Relaxed structures from a DFT study of interstitial Ag at the Te core of the Frank partial of interstitial type in CdTe (F-43m)

They can include metastable forms and reference structures, such as a clean host or a free molecule. Learned potentials proposed many of the starting structures, and made any amorphous part.

The defect in the dipole's cell (AgCd312Te312, charge +3), relaxed in r2SCAN:
625
Lattice="24.1519 -24.6526 0.0031 23.9229 24.6526 -0.1369 0 0 18.5481" pbc="T T T"
Te 33.356 -8.499 -0.052
Cd 36.129 -7.977 -0.063
Cd 28.042 -7.118 -0.051
Te 36.062 -5.075 -0.08
Cd 38.874 -4.849 -0.055
Te 28.108 -4.264 -0.051
Cd 30.84 -3.452 -0.059
Te 30.893 -0.555 -0.072
Te 22.633 -0.454 -0.051
Te 25.315 3.31 -0.071
Te 33.523 3.335 -0.096
Cd 28.027 4.24 -0.086
Te 19.864 7.138 -0.069
Te 28.038 7.09 -0.098
Cd 22.59 8.006 -0.084
Te 22.672 10.856 -0.095
Te 14.631 11.642 -0.058
Cd 17.409 12.183 -0.077
Te 17.379 15.018 -0.092
Te 14.688 -12.542 0.007
Te 30.627 -11.945 -0.045
Cd 33.395 -11.359 -0.048
Cd 17.254 -11.267 -0.012
Te 17.365 -8.42 -0.005
Cd 12.049 -8.176 0.014
Te 25.343 -8.013 -0.041
Cd 19.94 -7.169 -0.025
Te 12.23 -5.345 0.038
Te 19.972 -4.307 -0.022
Cd 22.646 -3.311 -0.035
Cd 17.039 0.325 -0.017
Cd 25.346 0.461 -0.049
Te 17.02 3.331 0.007
Cd 19.75 4.258 -0.046
Te 11.854 8.548 0.008
Cd 14.691 8.773 -0.043
Cd 11.826 5.791 0.278
Cd 37.06 -0.246 0.65
Te 8.039 1.569 1.958
Cd 40.559 -1.435 2.122
Cd 13.496 -0.974 2.129
Cd 45.481 2.387 2.113
Cd 34.557 8.689 2.13
Cd 24.086 23.218 2.147
Te 40.237 -5.807 2.227
Cd 43.006 -5.194 2.191
Te 16.017 -4.684 2.24
Te 43.156 -2.384 2.16
Cd 7.927 -1.212 2.152
Cd 29.494 0.451 2.244
Te 40.493 1.363 2.169
Cd 5.334 2.409 2.156
Te 29.437 3.304 2.236
Te 12.866 4.094 2.215
Cd 32.113 4.3 2.239
Te 37.389 4.545 2.211
Cd 15.651 4.601 2.235
Cd 39.977 5.774 2.175
Cd 7.682 6.107 2.246
Te 23.961 7.077 2.236
Te 32.104 7.188 2.198
Cd 26.662 8.015 2.224
Cd 18.595 8.223 2.248
Te 26.724 10.862 2.209
Te 18.637 11.081 2.244
Te 34.687 11.53 2.165
Cd 21.37 11.855 2.224
Cd 29.387 11.882 2.195
Te 21.402 14.693 2.21
Te 29.444 14.735 2.184
Cd 24.094 15.59 2.193
Cd 32.029 15.931 2.185
Cd 16.079 16.015 2.226
Te 24.085 18.425 2.173
Cd 26.737 19.401 2.168
Te 24.185 -23.265 2.252
Te 21.377 -19.455 2.284
Te 29.19 -19.437 2.259
Cd 24.003 -18.424 2.278
Te 16.009 -16.07 2.315
Te 31.919 -15.742 2.264
Te 23.952 -15.603 2.282
Cd 18.612 -14.903 2.296
Cd 26.61 -14.64 2.271
Te 34.684 -12.352 2.298
Te 18.659 -12.074 2.3
Cd 13.287 -11.751 2.318
Te 26.623 -11.813 2.279
Cd 29.323 -10.955 2.275
Cd 21.271 -10.927 2.287
Te 37.421 -9.046 2.261
Te 21.317 -8.08 2.29
Te 29.344 -8.118 2.274
Cd 15.949 -7.546 2.276
Cd 32.089 -7.413 2.266
Cd 23.987 -7.084 2.281
Te 8.19 -5.887 2.295
Cd 10.77 -4.682 2.336
Te 32.105 -4.536 2.269
Te 24.038 -4.233 2.276
Cd 34.891 -3.995 2.282
Cd 18.575 -3.397 2.295
Cd 26.74 -3.318 2.269
Te 2.799 -2.415 2.294
Te 34.744 -1.006 2.312
Te 18.536 -0.51 2.275
Te 26.778 -0.463 2.256
Cd 21.235 0.477 2.261
Te 21.178 3.335 2.265
Cd 23.912 4.229 2.251
Te 15.841 7.512 2.262
Cd 13.336 12.733 2.257
Te 13.428 -8.912 2.352
Te 10.758 -1.817 2.359
Cd 10.534 9.476 2.352
Cd 37.747 1.826 2.624
Te 38.997 -2.086 4.392
Cd 36.801 -0.29 4.359
Cd 11.783 5.488 4.396
Cd 25.479 -22.241 4.528
Cd 38.886 -4.9 4.545
Te 6.784 -2.259 4.518
Cd 44.393 -1.43 4.502
Te 3.978 1.435 4.457
Te 44.335 1.375 4.476
Cd 8.907 2.418 4.472
Te 33.569 3.359 4.543
Te 41.398 5.052 4.485
Cd 35.86 5.181 4.518
Te 28.052 7.09 4.537
Te 35.936 7.999 4.488
Cd 30.72 8.118 4.518
Cd 38.489 9.309 4.484
Te 22.678 10.862 4.541
Te 30.766 10.984 4.512
Cd 25.37 11.794 4.526
Cd 33.307 12.306 4.5
Te 25.418 14.637 4.51
Cd 28.079 15.626 4.5
Cd 20.112 15.679 4.53
Te 20.122 18.504 4.519
Te 28.084 18.47 4.479
Cd 22.808 19.395 4.501
Te 22.857 22.226 4.481
Te 25.288 -19.419 4.589
Cd 20.087 -18.52 4.612
Cd 27.92 -18.436 4.578
Te 20.005 -15.716 4.615
Te 27.914 -15.62 4.586
Cd 30.6 -14.772 4.569
Cd 22.636 -14.654 4.605
Te 14.694 -12.514 4.631
Te 30.621 -11.952 4.593
Te 22.632 -11.824 4.609
Cd 33.38 -11.332 4.617
Cd 17.257 -11.235 4.605
Cd 25.301 -10.853 4.601
Te 9.51 -9.498 4.639
Te 33.348 -8.484 4.595
Te 17.35 -8.389 4.591
Te 25.341 -8.012 4.603
Cd 36.126 -7.991 4.593
Cd 19.94 -7.175 4.606
Cd 28.041 -7.118 4.599
Cd 6.768 -5.098 4.59
Te 36.065 -5.092 4.63
Te 19.981 -4.311 4.598
Te 28.101 -4.263 4.594
Cd 14.704 -3.947 4.622
Cd 30.836 -3.457 4.595
Cd 22.655 -3.307 4.59
Cd 4.092 -1.382 4.58
Te 14.701 -1.061 4.617
Te 30.844 -0.557 4.589
Te 22.652 -0.45 4.572
Cd 17.199 0.466 4.599
Cd 25.368 0.462 4.571
Cd 41.704 2.265 4.555
Te 25.322 3.311 4.569
Te 17.001 3.388 4.553
Cd 28.031 4.239 4.56
Cd 19.76 4.272 4.574
Te 8.974 5.199 4.576
Te 19.868 7.148 4.57
Cd 22.596 8.012 4.557
Te 11.842 8.321 4.607
Cd 14.649 8.74 4.562
Te 14.597 11.605 4.575
Cd 17.375 12.165 4.559
Te 17.359 15.005 4.553
Cd 12.031 -8.127 4.669
Te 12.141 -5.273 4.729
Cd 33.483 0.443 4.767
Te 11.625 1.675 4.855
Cd 10.98 -1.132 4.99
Cd 37.776 2.004 5.594
Cd 40.456 -1.369 6.683
Cd 42.97 -5.176 6.829
Te 43.054 -2.359 6.795
Te 40.274 1.395 6.803
Te 7.639 1.452 6.76
Cd 45.587 2.389 6.783
Cd 32.118 4.313 6.837
Te 37.376 4.487 6.793
Cd 39.929 5.784 6.764
Te 32.099 7.196 6.844
Cd 34.554 8.691 6.847
Te 26.726 10.866 6.843
Te 34.687 11.529 6.833
Cd 29.389 11.884 6.829
Te 21.407 14.684 6.844
Te 29.44 14.737 6.821
Cd 24.098 15.586 6.831
Cd 32.019 15.945 6.807
Te 24.11 18.422 6.814
Cd 26.764 19.404 6.8
Cd 24.145 23.235 6.775
Te 24.293 -23.247 6.889
Te 21.398 -19.457 6.926
Te 29.189 -19.397 6.908
Cd 24.018 -18.421 6.91
Te 15.995 -16.062 6.936
Te 31.902 -15.716 6.9
Te 23.969 -15.599 6.919
Cd 18.598 -14.893 6.925
Cd 26.628 -14.635 6.912
Te 34.689 -12.407 6.91
Te 18.642 -12.062 6.928
Te 26.639 -11.805 6.917
Cd 21.259 -10.927 6.926
Cd 29.338 -10.933 6.912
Te 37.423 -9.07 6.901
Te 21.304 -8.079 6.928
Te 29.383 -8.09 6.912
Cd 15.983 -7.62 6.936
Cd 32.13 -7.345 6.913
Cd 23.974 -7.083 6.918
Te 8.143 -5.869 6.935
Te 40.206 -5.789 6.884
Te 16.104 -4.76 6.921
Te 32.182 -4.462 6.906
Te 24.021 -4.231 6.916
Cd 34.937 -3.712 6.906
Cd 18.624 -3.386 6.922
Cd 26.724 -3.321 6.909
Te 2.857 -2.408 6.899
Cd 7.884 -1.338 6.92
Ag 13.161 -0.953 6.879
Te 35.127 -0.739 6.903
Te 18.59 -0.495 6.904
Te 26.745 -0.466 6.907
Cd 29.452 0.44 6.905
Cd 21.285 0.488 6.897
Cd 5.002 2.452 6.862
Te 21.176 3.346 6.896
Te 29.442 3.3 6.876
Cd 23.912 4.233 6.886
Cd 15.934 4.549 6.935
Cd 7.698 6.147 6.897
Te 23.97 7.08 6.872
Te 15.806 7.488 6.899
Cd 26.67 8.019 6.853
Cd 18.582 8.213 6.886
Cd 10.534 9.401 6.901
Te 18.627 11.07 6.875
Cd 21.365 11.845 6.858
Cd 13.334 12.714 6.9
Cd 16.075 16.032 6.872
Cd 13.293 -11.771 6.956
Te 13.439 -8.932 6.968
Te 12.994 4.671 7.035
Cd 10.69 -4.616 7.067
Te 10.608 -1.816 7.637
Te 11.981 2.099 7.558
Cd 9.163 2.52 8.809
Te 39.048 -2.022 9.075
Cd 44.384 -1.414 9.092
Te 14.818 -1.034 9.061
Cd 33.557 0.434 9.143
Te 44.255 1.393 9.06
Cd 41.627 2.364 9.079
Cd 35.87 4.975 9.148
Te 41.371 5.127 9.095
Te 35.988 7.844 9.122
Cd 38.491 9.274 9.13
Cd 33.279 12.341 9.137
Cd 28.074 15.618 9.143
Te 20.132 18.514 9.133
Te 28.065 18.457 9.131
Cd 22.814 19.415 9.124
Te 22.858 22.247 9.083
Cd 25.452 -22.226 9.25
Te 25.284 -19.408 9.235
Cd 20.089 -18.507 9.237
Cd 27.917 -18.426 9.233
Te 20 -15.703 9.242
Te 27.922 -15.613 9.235
Cd 30.612 -14.765 9.235
Cd 22.636 -14.654 9.234
Te 30.627 -11.948 9.231
Te 22.632 -11.824 9.241
Cd 33.395 -11.361 9.228
Cd 25.301 -10.851 9.232
Te 33.355 -8.501 9.222
Te 25.339 -8.011 9.233
Cd 36.129 -7.978 9.211
Cd 19.938 -7.172 9.25
Cd 28.04 -7.116 9.224
Te 36.061 -5.077 9.193
Cd 38.873 -4.851 9.219
Te 28.105 -4.262 9.223
Cd 14.722 -3.928 9.224
Cd 30.838 -3.451 9.216
Cd 22.65 -3.305 9.239
Te 30.89 -0.554 9.203
Te 22.634 -0.448 9.239
Cd 17.278 0.474 9.248
Cd 25.35 0.463 9.231
Te 3.926 1.414 9.225
Te 25.318 3.312 9.207
Te 33.523 3.335 9.178
Cd 28.03 4.242 9.19
Cd 19.795 4.285 9.23
Te 9.067 5.257 9.192
Te 28.04 7.092 9.177
Te 19.873 7.158 9.206
Cd 22.601 8.017 9.19
Cd 30.705 8.114 9.161
Cd 14.691 8.767 9.236
Te 22.676 10.865 9.18
Te 30.759 10.983 9.15
Te 14.63 11.636 9.216
Cd 25.37 11.788 9.164
Cd 17.407 12.181 9.198
Te 25.414 14.63 9.151
Te 17.379 15.016 9.182
Cd 20.131 15.691 9.161
Te 14.686 -12.539 9.277
Cd 17.254 -11.265 9.258
Te 9.497 -9.476 9.268
Te 17.359 -8.417 9.265
Cd 12.051 -8.183 9.297
Te 12.209 -5.344 9.331
Cd 6.756 -5.139 9.278
Te 19.973 -4.305 9.254
Te 6.696 -2.307 9.263
Cd 4.027 -1.404 9.254
Te 17.047 3.388 9.287
Te 11.856 8.528 9.272
Cd 11.848 5.766 9.516
Cd 37.059 -0.247 9.928
Te 8.054 1.552 11.274
Te 43.153 -2.385 11.431
Cd 40.557 -1.435 11.393
Te 40.492 1.363 11.441
Cd 5.349 2.402 11.448
Cd 45.484 2.388 11.388
Cd 39.977 5.776 11.447
Cd 34.556 8.687 11.403
Te 34.685 11.528 11.44
Te 24.091 18.426 11.448
Cd 26.744 19.402 11.449
Cd 24.098 23.217 11.423
Te 24.188 -23.266 11.532
Te 31.925 -15.754 11.537
Cd 26.609 -14.641 11.549
Cd 29.322 -10.955 11.548
Te 37.42 -9.048 11.535
Te 29.343 -8.118 11.546
Cd 32.089 -7.414 11.539
Te 40.236 -5.809 11.501
Cd 43.005 -5.196 11.465
Te 32.104 -4.538 11.542
Cd 26.738 -3.318 11.545
Cd 8.015 -1.234 11.496
Cd 13.581 -1.052 11.463
Te 26.776 -0.463 11.537
Cd 29.493 0.45 11.521
Te 29.437 3.304 11.512
Te 12.866 4.095 11.482
Cd 23.914 4.231 11.53
Cd 32.113 4.298 11.513
Te 37.389 4.546 11.485
Te 5.051 5.21 11.527
Cd 7.7 6.093 11.528
Te 23.963 7.079 11.511
Te 32.104 7.186 11.473
Te 15.842 7.512 11.541
Cd 26.663 8.017 11.499
Cd 18.596 8.224 11.53
Te 26.726 10.864 11.483
Te 18.638 11.082 11.519
Cd 21.371 11.856 11.5
Cd 29.389 11.888 11.47
Cd 13.335 12.73 11.532
Te 21.404 14.694 11.485
Te 29.451 14.741 11.459
Cd 24.096 15.591 11.469
Cd 32.036 15.945 11.465
Cd 16.078 16.013 11.5
Te 21.378 -19.454 11.557
Cd 24.005 -18.425 11.555
Te 16.008 -16.068 11.586
Te 23.952 -15.603 11.556
Cd 18.61 -14.899 11.569
Te 34.685 -12.363 11.569
Te 18.654 -12.069 11.575
Cd 13.286 -11.759 11.593
Te 26.622 -11.813 11.553
Cd 21.268 -10.926 11.561
Te 13.426 -8.921 11.632
Te 21.314 -8.078 11.565
Cd 15.962 -7.59 11.577
Cd 23.985 -7.083 11.555
Te 8.213 -5.872 11.576
Te 16.049 -4.731 11.584
Te 24.035 -4.231 11.552
Cd 34.89 -3.996 11.555
Cd 18.586 -3.397 11.575
Te 2.814 -2.413 11.579
Te 34.742 -1.008 11.586
Te 18.541 -0.506 11.602
Cd 21.243 0.477 11.567
Te 21.178 3.337 11.551
Cd 15.645 4.603 11.558
Cd 10.54 9.463 11.621
Cd 10.786 -4.628 11.66
Te 10.835 -1.782 11.751
Cd 37.747 1.827 11.896
Cd 36.801 -0.29 13.63
Te 38.996 -2.086 13.664
Te 3.983 1.436 13.74
Te 44.331 1.375 13.747
Cd 11.781 5.475 13.682
Te 22.851 22.224 13.747
Cd 25.486 -22.241 13.806
Cd 30.603 -14.775 13.839
Cd 38.885 -4.9 13.818
Te 6.806 -2.258 13.825
Cd 44.388 -1.43 13.772
Cd 41.702 2.266 13.827
Cd 8.964 2.368 13.797
Te 25.319 3.31 13.847
Te 33.57 3.357 13.817
Cd 28.029 4.238 13.836
Te 41.396 5.053 13.758
Cd 35.859 5.18 13.791
Te 19.863 7.138 13.847
Te 28.049 7.089 13.812
Cd 22.59 8.006 13.832
Te 35.936 7.998 13.762
Cd 30.718 8.117 13.792
Cd 14.646 8.741 13.843
Cd 38.489 9.304 13.758
Te 22.678 10.857 13.815
Te 30.764 10.982 13.786
Cd 25.369 11.792 13.8
Cd 17.374 12.165 13.835
Cd 33.304 12.303 13.775
Te 25.42 14.635 13.785
Te 17.359 15.005 13.827
Cd 28.081 15.627 13.776
Cd 20.112 15.679 13.804
Te 20.121 18.503 13.792
Te 28.094 18.468 13.754
Cd 22.808 19.394 13.774
Te 25.295 -19.419 13.862
Cd 20.085 -18.52 13.884
Cd 27.933 -18.444 13.852
Te 20.003 -15.715 13.887
Te 27.917 -15.626 13.858
Cd 22.635 -14.654 13.878
Te 14.694 -12.52 13.906
Te 30.622 -11.955 13.864
Te 22.631 -11.824 13.882
Cd 33.382 -11.337 13.887
Cd 17.258 -11.245 13.892
Cd 25.3 -10.853 13.875
Te 9.507 -9.504 13.916
Te 33.348 -8.488 13.867
Te 17.356 -8.4 13.897
Te 25.34 -8.013 13.875
Cd 36.125 -7.992 13.866
Cd 19.94 -7.175 13.885
Cd 28.041 -7.118 13.871
Cd 6.778 -5.09 13.871
Te 36.064 -5.093 13.903
Te 19.982 -4.312 13.881
Te 28.102 -4.264 13.867
Cd 14.69 -3.94 13.938
Cd 30.836 -3.458 13.869
Cd 22.655 -3.309 13.871
Cd 4.122 -1.381 13.865
Te 30.847 -0.558 13.863
Te 22.648 -0.453 13.873
Cd 17.102 0.418 13.909
Cd 25.364 0.461 13.854
Te 16.975 3.367 13.851
Cd 19.734 4.259 13.857
Te 8.975 5.167 13.854
Te 11.841 8.315 13.88
Te 14.596 11.606 13.85
Cd 12.028 -8.137 13.954
Te 12.141 -5.297 14.031
Te 14.584 -1.085 14.021
Cd 33.485 0.442 14.043
Te 11.706 1.758 14.187
Cd 11.546 -1.092 14.378
Cd 37.775 2.004 14.867
Cd 40.455 -1.369 15.955
Te 7.655 1.39 16.046
Cd 39.928 5.783 16.038
Cd 24.133 23.236 16.041
Cd 42.97 -5.175 16.101
Te 43.053 -2.358 16.066
Te 40.273 1.396 16.075
Cd 5.05 2.445 16.133
Cd 45.582 2.39 16.055
Te 29.443 3.299 16.15
Cd 32.118 4.312 16.111
Te 37.374 4.486 16.067
Te 23.964 7.073 16.147
Te 32.098 7.194 16.118
Cd 26.664 8.015 16.128
Cd 34.554 8.689 16.121
Te 26.724 10.861 16.118
Te 18.63 11.071 16.149
Te 34.686 11.525 16.107
Cd 21.367 11.844 16.132
Cd 29.387 11.882 16.104
Te 21.407 14.683 16.117
Te 29.442 14.734 16.096
Cd 24.098 15.585 16.104
Cd 16.075 16.033 16.146
Cd 32.019 15.953 16.084
Te 24.109 18.421 16.087
Cd 26.764 19.402 16.07
Te 24.286 -23.247 16.16
Te 21.397 -19.456 16.197
Te 29.201 -19.403 16.183
Cd 24.019 -18.42 16.179
Te 15.994 -16.063 16.211
Te 31.904 -15.713 16.171
Te 23.969 -15.598 16.191
Cd 18.599 -14.9 16.202
Cd 26.63 -14.637 16.182
Te 34.69 -12.406 16.183
Te 18.646 -12.07 16.21
Cd 13.295 -11.78 16.232
Te 26.64 -11.806 16.188
Cd 21.26 -10.929 16.201
Cd 29.339 -10.934 16.182
Te 37.423 -9.068 16.175
Te 13.445 -8.944 16.246
Te 21.308 -8.082 16.204
Te 29.384 -8.091 16.184
Cd 15.974 -7.601 16.231
Cd 32.131 -7.347 16.185
Cd 23.976 -7.086 16.192
Te 8.157 -5.868 16.211
Te 40.205 -5.788 16.158
Te 16.088 -4.748 16.239
Te 32.183 -4.463 16.179
Te 24.024 -4.235 16.192
Cd 34.938 -3.712 16.18
Cd 18.606 -3.382 16.197
Cd 26.726 -3.324 16.184
Te 2.841 -2.411 16.159
Cd 8.058 -1.418 16.202
Te 35.13 -0.739 16.178
Te 18.535 -0.503 16.206
Te 26.75 -0.469 16.182
Cd 29.455 0.439 16.178
Cd 21.23 0.476 16.18
Te 21.159 3.336 16.174
Cd 23.895 4.225 16.161
Cd 15.907 4.549 16.237
Cd 7.709 6.151 16.162
Te 15.811 7.496 16.175
Cd 18.584 8.214 16.163
Cd 10.537 9.401 16.173
Cd 13.334 12.717 16.174
Te 12.978 4.726 16.348
Cd 10.682 -4.54 16.354
Te 10.722 -1.771 16.877
Te 12.013 2.145 16.892
Cd 9.209 2.533 18.028
Te 14.503 -0.889 18.169
Te 44.252 1.393 18.333
Te 39.052 -2.021 18.351
Cd 44.379 -1.413 18.365
Cd 33.559 0.434 18.417
Cd 41.623 2.363 18.353
Cd 35.87 4.975 18.423
Te 41.37 5.126 18.369
Te 35.988 7.843 18.397
Cd 30.704 8.112 18.435
Cd 38.492 9.271 18.407
Te 30.758 10.981 18.424
Cd 25.365 11.781 18.437
Cd 33.278 12.339 18.41
Te 25.409 14.623 18.425
Cd 28.068 15.611 18.413
Cd 20.131 15.692 18.434
Te 28.056 18.449 18.402
Te 20.13 18.514 18.406
Cd 22.812 19.415 18.395
Te 22.851 22.247 18.353
Cd 25.448 -22.222 18.517
Te 25.282 -19.405 18.507
Cd 20.089 -18.512 18.51
Cd 27.918 -18.428 18.498
Te 20.003 -15.707 18.518
Te 27.922 -15.613 18.506
Cd 30.611 -14.762 18.503
Cd 22.637 -14.656 18.507
Te 22.635 -11.826 18.515
Cd 25.304 -10.853 18.505
Te 9.498 -9.479 18.541
Cd 6.745 -5.138 18.538
Cd 14.661 -3.731 18.459
Te 6.656 -2.317 18.488
Cd 4.003 -1.398 18.511
Te 3.918 1.419 18.484
Te 9.054 5.263 18.473
